At the hybrid DFT (HSE06) level, W2MoSe2S4 in P3m1 shows a calculated E$_g$^dir of 1.58 eV, a calculated electronic band gap E$_g$ with SOC included of 1.41 eV and a calculated E$_g$^dir (with SOC) of 1.43 eV.
According to hybrid DFT (HSE06), BaNiScSe3 in P-1 has a calculated E$_g$^dir of 1.21 eV.
According to hybrid DFT (HSE06), (NH$_4$)$_2$NaGaF$_6$ in Fm$\bar{3}$m has a calculated E$_g$^dir of 8.44 eV and a calculated electronic band gap E$_g$ with SOC included of 8.43 eV.
At the hybrid DFT (HSE06) level, KAlH$_2$ in Cmcm shows a calculated E$_g$^dir of 1.77 eV and a calculated electronic band gap E$_g$ with SOC included of 1.77 eV.
At the hybrid DFT (HSE06) level, W$_3$MoTe$_2$Se$_6$ in P3m1 shows a calculated E$_g$^dir of 0.90 eV, a calculated electronic band gap E$_g$ with SOC included of 0.60 eV and a calculated E$_g$^dir (with SOC) of 0.60 eV.
At the hybrid DFT (HSE06) level, YZnCl$_5$ in C2/c shows a calculated E$_g$^dir of 5.68 eV and a calculated electronic band gap E$_g$ with SOC included of 5.65 eV.
According to hybrid DFT (HSE06), Cs$_2$NaCmBr$_6$ in Fm$\bar{3}$m has a calculated E$_g$^dir of 5.42 eV and a calculated electronic band gap E$_g$ with SOC included of 5.11 eV.
According to hybrid DFT (HSE06), Ba$_2$NbOS$_3$ in Immm has a calculated E$_g$^dir of 0.50 eV.
According to hybrid DFT (HSE06), Ba2ZnUO6 in Fm-3m has a calculated E$_g$^dir of 3.62 eV, a calculated electronic band gap E$_g$ with SOC included of 3.27 eV and a calculated E$_g$^dir (with SOC) of 3.28 eV.
According to hybrid DFT (HSE06), Tl$_2$CeTmSe$_4$ in P2/m (remark: 4f levels left out) has a calculated E$_g$^dir of 1.93 eV.
At the hybrid DFT (HSE06) level, monoclinic Rb3Ce2UTe6 in C2/m shows a calculated E$_g$^dir of 1.57 eV.
According to hybrid DFT (HSE06), PuI3 in R-3 has a calculated E$_g$^dir of 2.73 eV.
At the hybrid DFT (HSE06) level, Cs$_2$Al$_2$Sb$_2$O$_7$ in P$\bar{3}$m1 shows a calculated E$_g$^dir of 4.82 eV, a calculated electronic band gap E$_g$ with SOC included of 4.72 eV and a calculated E$_g$^dir (with SOC) of 4.81 eV.
According to hybrid DFT (HSE06), PrZn3P3 in P63/mmc (remark: 4f levels left out) has a calculated E$_g$^dir of 1.64 eV.
At the GW (G0W0@r2SCAN) level, hexagonal antiperovskite Ba$_3$SbN shows a calculated E$_g$^dir of 1.50 eV, a quasiparticle residue at the top of the valence band of 0.73, a renormalisation factor Z at the conduction-band minimum of 0.78, a calculated electronic band gap E$_g$ with SOC included of 1.41 eV and a calculated E$_g$^dir (with SOC) of 1.41 eV.
At the hybrid DFT (HSE06) level, Cs2CeBr4Cl2 in C2/m shows a calculated E$_g$^dir of 2.64 eV and a calculated electronic band gap E$_g$ with SOC included of 2.51 eV.